Computed values

We ran r2SCAN+D3(BJ) on the point defect Al_Sn in Hf2SnSSe5 (space group P3m1) (substituted fraction x = 1/4) (remark: doubtful: the moment doesn't fit the electron count, so bands are partly filled on this k-mesh) and found that its total magnetization of the cell is 0.785 Bohr magnetons and its highest spin magnetic moment among all atomic sites is 0.101 Bohr magnetons.
We ran GGA-PBEsol on the point defect V_Cd^× (next to 3 S and 1 Se) in Cd3Hg3S4Se2 (space group P3m1) (36-atom host supercell) (remark: doubtful: the moment doesn't fit the electron count, so bands are partly filled on this k-mesh) and found that its total magnetization of the cell is 0.836 Bohr magnetons and its highest spin magnetic moment among all atomic sites is 0.084 Bohr magnetons.
When the point defect Ti_V (site 2 of 2) in HfV2MoO10 (space group Pmn2_1) (substituted fraction x = 1/4) is calculated with TASK (remark: doubtful), the total magnetization of the cell is 1 Bohr magnetons.
We ran r2SCAN+D3(BJ) on the point defect Ni_W in 2H-WSe2 (substituted fraction x = 1/18) and found that its total magnetization of the cell is 4 Bohr magnetons and its highest spin magnetic moment among all atomic sites is 1.274 Bohr magnetons.
We ran mTASK on the point defect Y_Ca in CaCr2O6 (space group C2/m) (substituted fraction x = 1/4) and found that its total magnetization of the cell is 9 Bohr magnetons and its highest spin magnetic moment among all atomic sites is 1.691 Bohr magnetons.
When the point defect O_i^× in NiCO5 (space group P1) (35-atom host supercell) is calculated with rVV10 (remark: doubtful: a missing or small moment may come from starting with too little spin, or none), the total magnetization of the cell is 10 Bohr magnetons.
When W substituting for Hf in HfO2 (space group P42/nmc) (1 in 16) is calculated with GGA-PBEsol, the total magnetization of the cell is 2 Bohr magnetons.
We ran DFT-LDA on the point defect Se_F (site 1 of 3) in Cs3YF6 (space group P-1) (substituted fraction x = 1/18) and found that its total magnetization of the cell is 1 Bohr magnetons and its highest spin magnetic moment among all atomic sites is 0.846 Bohr magnetons.
We ran r²SCAN on the point defect V_B^× (next to 2 N) in B4N3P (space group Amm2) (64-atom host supercell) (remark: doubtful) and found that its total magnetization of the cell is 0.332 Bohr magnetons and its highest spin magnetic moment among all atomic sites is 0.020 Bohr magnetons.
When the point defect In_Sn in CaSnF6 (space group Fm-3m) (substituted fraction x = 1/4) is calculated with BEEF-vdW, the total magnetization of the cell is 1 Bohr magnetons and the highest spin magnetic moment among all atomic sites is 0.119 Bohr magnetons.
We ran r²SCAN on the point defect Ge_Ga (4-fold site) in SrFeGa4 (space group Pmma) (substituted fraction x = 1/16) (remark: doubtful: a label or description may not fit the structure that was computed) and found that its total magnetization of the cell is 6.069 Bohr magnetons.
We ran TASK on Ca substituting for Sn in ilmenite CdSnO3 (space group R-3) (1 in 8) and found that its total magnetization of the cell is 2 Bohr magnetons and its highest spin magnetic moment among all atomic sites is 0.177 Bohr magnetons.
We ran r2SCAN+D3(BJ)-ATM on Sc substituting for Cd in chalcopyrite CdSiAs2 (space group I-42d) (1 in 8) (remark: doubtful: the moment doesn't fit the electron count, so bands are partly filled on this k-mesh) and found that its total magnetization of the cell is 0.852 Bohr magnetons and its highest spin magnetic moment among all atomic sites is 0.378 Bohr magnetons.
We ran HSE on the point defect Bi_Cu^× in Cs5CuBi2 (space group R-3m) (32-atom host supercell) and found that its total magnetization of the cell is 2 Bohr magnetons and its highest spin magnetic moment among all atomic sites is 0.330 Bohr magnetons.
When the point defect V_Cl^× in a sheet of CaMnCl6 (32-atom host supercell) is calculated with r²SCAN, the total magnetization of the cell is 13 Bohr magnetons and the highest spin magnetic moment among all atomic sites is 3.707 Bohr magnetons.
When the point defect Ga_In in ScInMn2O6 (space group R3) (substituted fraction x = 1/4) is calculated with r²SCAN, the total magnetization of the cell is 32 Bohr magnetons and the highest spin magnetic moment among all atomic sites is 4.020 Bohr magnetons.
We ran LMBJ on H substituting for O (site 1 of 4) in Mg2SiO4 (space group Cmc21) (1 in 24) and found that its total magnetization of the cell is 1 Bohr magnetons and its highest spin magnetic moment among all atomic sites is 0.139 Bohr magnetons.
We ran GGA-PBEsol on the point defect Cd_Sn in rutile SnO2 (substituted fraction x = 1/8) (remark: doubtful: the moment doesn't fit the electron count, so bands are partly filled on this k-mesh) and found that its total magnetization of the cell is 1.467 Bohr magnetons and its highest spin magnetic moment among all atomic sites is 0.187 Bohr magnetons.
We ran LAK on the point defect Lu_Ba in B8 BaO (Lu doping level: 12.5%) (remark: doubtful) and found that its total magnetization of the cell is 0.345 Bohr magnetons and its highest spin magnetic moment among all atomic sites is 0.019 Bohr magnetons.
We ran rVV10 on the point defect Nb_Mo in WMoSSe3 (space group P-6m2) (substituted fraction x = 1/6) (remark: doubtful) and found that its total magnetization of the cell is 0.198 Bohr magnetons and its highest spin magnetic moment among all atomic sites is 0.048 Bohr magnetons.
We ran GGA-PBEsol on the point defect Sn_Nb (site 2 of 2) in Nb2MoO8 (space group P1) (substituted fraction x = 1/6) (remark: doubtful) and found that its total magnetization of the cell is 0.166 Bohr magnetons and its highest spin magnetic moment among all atomic sites is 0.028 Bohr magnetons.
When the point defect Cu_Al (site 2 of 2) in grossite CaAl4O7 (substituted fraction x = 1/16) is calculated with MS-B86bl, the total magnetization of the cell is 2 Bohr magnetons and the highest spin magnetic moment among all atomic sites is 0.978 Bohr magnetons.
When the point defect As_i^× in Cs2Sr2AsBi (space group P4mm) (24-atom host supercell) is calculated with TASK, the total magnetization of the cell is 1 Bohr magnetons and the highest spin magnetic moment among all atomic sites is 0.224 Bohr magnetons.
When Cd substituting for Li (site 2 of 2) in Li2ScRhO4 (space group P2/m) (1 in 8) is calculated with GGA-PBEsol (remark: doubtful: the moment doesn't fit the electron count, so bands are partly filled on this k-mesh), the total magnetization of the cell is 0.592 Bohr magnetons and the highest spin magnetic moment among all atomic sites is 0.103 Bohr magnetons.
When the point defect Al_As^× (next to 2 Al and 2 Ga) in Ga4AlP3As2 (space group Cm) (30-atom host supercell) is calculated with DFT-LDA (remark: doubtful), the total magnetization of the cell is 0.352 Bohr magnetons and the highest spin magnetic moment among all atomic sites is 0.112 Bohr magnetons.
We ran GGA-PBEsol on the point defect Pd_Ta in orthorhombic LaTaO4 (Pd doping level: 12.5%) and found that its total magnetization of the cell is 1 Bohr magnetons.
When the point defect V_Al^× (4-fold site) in NiAl2O4 (space group Imma) (28-atom host supercell) is calculated with r²SCAN, the total magnetization of the cell is 5 Bohr magnetons and the highest spin magnetic moment among all atomic sites is 1.185 Bohr magnetons.
When the point defect Pb_Li in LiThNSe (space group R-3m) (substituted fraction x = 1/8) is calculated with GGA-PBEsol (remark: doubtful: the moment doesn't fit the electron count, so bands are partly filled on this k-mesh), the total magnetization of the cell is 0.552 Bohr magnetons and the highest spin magnetic moment among all atomic sites is 0.063 Bohr magnetons.
We ran GGA-PBEsol on the point defect O_Cl in Rb2AgCuBr4Cl2 (space group I4/mmm) (substituted fraction x = 1/8) (remark: doubtful: the moment doesn't fit the electron count, so bands are partly filled on this k-mesh) and found that its total magnetization of the cell is 0.718 Bohr magnetons and its highest spin magnetic moment among all atomic sites is 0.302 Bohr magnetons.
When Nb substituting for Si in beta-Sr2SiO4 (space group P21/c) (1 in 4) is calculated with GGA-PBEsol, the total magnetization of the cell is 1 Bohr magnetons and the highest spin magnetic moment among all atomic sites is 0.266 Bohr magnetons.
When the point defect Ti_Pu in PuCl3 (space group P6_3/m) (substituted fraction x = 1/6) is calculated with N12, the total magnetization of the cell is 26 Bohr magnetons and the highest spin magnetic moment among all atomic sites is 5.100 Bohr magnetons.
When the point defect V_Cd^× (next to 4 Se) in MgCd5S2Se4 (space group R3) (24-atom host supercell) is calculated with r²SCAN, the total magnetization of the cell is 2 Bohr magnetons and the highest spin magnetic moment among all atomic sites is 0.324 Bohr magnetons.